DD-r²SCAN predicts that H in an interstitial position in 4H-SiC (space group P63mc) (ground-state configuration in each charge state) (remark: not checked against measurements) has a lowest eigenvalue of the elastic dipole tensor in charge state -1, with the Fermi level at the VBM (positive for lattice expansion) of 2.2 eV, a middle eigenvalue of the elastic dipole tensor, charge state -1, E_F at the valence band maximum (positive for lattice expansion) of 2.2 eV and a P_max(q = -1, E_F = E_VBM), largest eigenvalue of the elastic dipole tensor (positive = expansion) of 7.0 eV. hybrid DFT (HSE06) gives Fe in an interstitial position in monoclinic HfO2 (minimum-energy geometry along the jump path) (remark: the supercell may bias an open shell's anisotropy; not checked against measurements) a lowest principal elastic dipole moment at charge 0 (positive sign: defect expands the lattice) of 1.7 eV, a middle principal value of the elastic dipole tensor P_ij at q = 0 (positive = expands the crystal) of 7.6 eV and a highest principal component of the elastic dipole tensor, P_max (charge state 0, positive for expansion of the host) of 15.8 eV. hybrid DFT (HSE06) gives a defect pair of a Ga antisite on the Zn site and an O self-interstitial in monoclinic InGaZnO4 (space group P2/m) (cation-ordered supercell, global-minimum configuration found per charge state) (remark: the pair may not be bound; not checked against measurements) a lowest eigenvalue of the elastic dipole tensor in charge state +1, with the Fermi level at the VBM (positive for lattice expansion) of 9.3 eV, a middle eigenvalue of the elastic dipole tensor, charge state +1, E_F at the valence band maximum (positive for lattice expansion) of 11.1 eV and a P_max(q = +1, E_F = E_VBM), largest eigenvalue of the elastic dipole tensor (positive = expansion) of 18.7 eV. DFT (r2SCAN) predicts that a defect pair of N in an interstitial position and O in an interstitial position in c-Si (ground-state configuration in each charge state) has a lowest eigenvalue of the elastic dipole tensor in charge state +1, with the Fermi level at the VBM (positive for lattice expansion) of -3.9 eV, a middle eigenvalue of the elastic dipole tensor, charge state +1, E_F at the valence band maximum (positive for lattice expansion) of 7.2 eV and a P_max(q = +1, E_F = E_VBM), largest eigenvalue of the elastic dipole tensor (positive = expansion) of 20.8 eV. DFT (r2SCAN) gives Y on Al's site next to interstitial H in wurtzite AlN (space group P63mc) (in its lowest form at each charge) (remark: not checked against measurements) a lowest eigenvalue of the elastic dipole tensor in charge state +1, with the Fermi level at the VBM (positive for lattice expansion) of 16.9 eV, a middle eigenvalue of the elastic dipole tensor, charge state +1, E_F at the valence band maximum (positive for lattice expansion) of 17.6 eV and a P_max(q = +1, E_F = E_VBM), largest eigenvalue of the elastic dipole tensor (positive = expansion) of 21.5 eV.